DFT results

compound, space group, system, method, remark, result
wurtzite BeO, P6_3mc, In replacing Be, DD-RSH-CAM, a charge may not be stable; the host's gap may be too wide; this method missed its lab check, (+1/0) thermodynamic transition level above the valence band edge 7.96 eV; (+1/0) thermodynamic transition level below the conduction band edge 3.71 eV; (0/−1) thermodynamic transition level above the valence band edge 8.19 eV; (0/−1) thermodynamic transition level below the conduction band edge 3.49 eV
one Ni atom on free-standing monolayer 1H-WSe2 with one Se vacancy in the upper face, -, "where it lands from above, in a periodic sheet of 80 atoms", HSE06+rVV10 on r²SCAN+rVV10 geometries, -, ε_HOMO relative to E_vac on the atom's side -5.48 eV; ε_LUMO relative to E_vac on the atom's side -3.83 eV
dissociative ionization of gas-phase SrCl2 by electron impact to give SrCl⁺ + Cl + 2e⁻, -, -, PBE0-D3(BJ)//ωB97X-D3(BJ), not checked against measurements, thermochemical threshold at 0 K 10.37 eV
rhombohedral GaInZnO4, R3m, "P replacing O, ordered structure, O site coordinated by 3 Ga and 1 Zn, -1 charge state, electron-phonon scattering neglected, defect concentration 1×10²⁰ cm⁻³, directionally averaged", PBEsol (partly with r²SCAN force constants) + T-matrix and Boltzmann transport, "the same calculation in r2SCAN missed its lab check on dopants that give free carriers; the defect's scattering is probably a little low; the real, disordered material conducts heat much less well; probably a little high, from the phonon mesh", κL reduction at 300 K 31 %; defect-induced thermal resistivity at 300 K 20 m K/kW
uncovered (111) face of iridium, -, "C atom (in C9H15Pt; bonded to H, 2 C and Pt; one of 2 alike) of the adsorbed product of the step Pt(MeCp)Me3 → C9H15Pt* + H* (Pt(MeCp)Me3 dissociates at a C-H bond of the ring's methyl), 0.98 nm⁻² coverage", PBEsol ΔSCF on r²SCAN+rVV10 geometries, "its lab check passed, but had no case like this; the product may have lower forms", C 1s core-level binding energy relative to EF (calibrated against one experimental peak) 284.75 eV
the reaction TaNF3* → TaNF2* + F* on N-terminated ε-TaN(10-11), -, -, r²SCAN+rVV10//rev-vdW-DF2, the same calculation in rev-vdW-DF2 missed its lab check, activation energy (Ea) relative to the adsorbed reactant state 0.59 eV
an adlayer of acac on Si-terminated CoSi2(111), -, "1.49 nm² cell, acac: acetylacetonate", RPBE//rev-vdW-DF2, not checked against measurements; the surface itself rearranges; the thin slab's top layer has slid, "average formation energy per adsorbate at a coverage of 4.7 nm⁻², relative to gas-phase CH4, H2O and H2 7.11 eV; average formation energy per adsorbate at a coverage of 5.4 nm⁻², relative to gas-phase CH4, H2O and H2 7.40 eV"
La-doped zinc-blende Al0.83Sc0.17N (8.33% of cations replaced), -, "σ = 0, single SQS configuration, Al36Sc8La4N48", DFT-PBEsol, not checked against measurements, relative energy with respect to the wurtzite phase 66.4 meV per formula unit
BCl2 + F⁺ + 2e⁻ channel in the electron ionization of gas-phase BFCl2, -, -, ωB97M-V//ωB97X-D3(BJ), not checked against measurements, thermochemical threshold at 0 K 24.60 eV
an interstitial O2 molecule in amorphous In-Ga oxide (In:Ga = 1:2), -, "charge 0, as a triplet O2 molecule, with O bonded to no metal, and O bonded to no metal", DFT-r2SCAN, a learned potential made the glass, distance between the two bonded oxygen atoms 1.210 Å; highest harmonic LVM wavenumber of the defect in a rigid host 1530 1/cm; mean QTAIM charge of those O atoms -0.07 e
oxidation of the Ge–H bond in the Ge cluster model Ge(GeH3)F2-H by H2O2 in aqueous solution, -, "stepwise oxidative pathway, 1 M etchant, 3 added explicit waters", ωB97M-V/SMD//B3LYP-D4, this method missed its lab check, "Gibbs free energy of the reactant complex relative to the separated reactants at 25 °C 24.1 kJ/mol; free energy ΔG of the reaction intermediate referenced to infinitely separated reactants (adduct, 25 °C) 50.0 kJ/mol; ΔG of the product complex vs. separated reactants (25 °C) -365.0 kJ/mol"
hydroxylated α-Al2O3(0001) (15.3 bridging OH/nm²), -, "surface O atom (bonded to 2 Al, and to Hf of the adsorbate; accepting an H bond from O; level with the adsorbate-free surface's top heavy atom) beside the adsorbed product of the step O-H* + HfBr4 → O-HfBr3* + HBr, 0.73 nm⁻² coverage", r²SCAN ΔSCF on r²SCAN+rVV10 geometries, "its lab check passed, but had no case like this; the product may have lower forms", "O 1s XPS binding energy referred to the vacuum level of the surface before adsorption and calibrated to a single measured peak 534.15 eV; ΔEB(O 1s) relative to the substrate line -0.09 eV; O 1s XPS shift due to initial-state effects, measured from the substrate's own peak 0.21 eV; O 1s core-level shift from the substrate line (final-state part only) -0.30 eV"